Simulation summary

crystal	space group	case	theory	remark	result
3C-SiC	F-43m	N on C's site next to a vacancy of C, 3C polytype, charge 0, spin 1/2, about Cs symmetry, nucleus: C with 4 Si at 1.87 to 1.89 Å, 1.87 Å from the atom with the most spin, mean of 2 alike	hybrid DFT (HSE06)	-	carbon-13 contact hyperfine coupling 12.9 MHz; b(¹³C) (where A∥ = a + 2b) 2.25 MHz; net unpaired spin inside the atomic Voronoi polyhedron 0.021 electrons; local s-channel spin population (PAW-sphere projection) 0.002 electrons; spin-up minus spin-down p occupation in the atom's PAW sphere 0.010 electrons
C	Fd-3m	interstitial C, charge +1, spin 1/2, about D2 symmetry, nucleus: C with 4 C at 1.52 to 1.54 Å, 4.64 Å from the atom with the most spin, mean of 4 alike	r2SCAN on HSE06 geometries	in a test radical the isotropic part was over 25% off the all-electron value	carbon-13 contact hyperfine coupling 3.69 MHz; b(¹³C) (where A∥ = a + 2b) 0.49 MHz
Si (silicon)	-	C–N defect pair (C_Si–N_Si), charge 0, spin 1/2, about C3v symmetry, nucleus: C with 3 Si at 1.90 Å, part of the defect and with the most spin	hybrid DFT (HSE06)	sensitive to the k-mesh; rough, as it's sensitive to the k-mesh	carbon-13 contact hyperfine coupling 69.3 MHz; b(¹³C) (where A∥ = a + 2b) 49.1 MHz
beta-silicon nitride	P63/m, #176	B–C defect pair (B_Si–C_Si), charge +1, spin 1, about Cs symmetry, nucleus: C with 3 N at 1.37 to 1.39 Å, part of the defect, 2.85 Å from the atom with the most spin	hybrid DFT (HSE06)	-	carbon-13 contact hyperfine coupling 0.53 MHz; b(¹³C) (where A∥ = a + 2b) 0.65 MHz; net unpaired spin inside the atomic Voronoi polyhedron 0.003 electrons; spin-up minus spin-down p occupation in the atom's PAW sphere -0.001 electrons